DFT results

With ωB97X-D3(BJ), we obtain for gaseous Al(AsH3)⁺ (singlet, cation of: (arsine)aluminium) a d(Al–As) of 2.830 Å.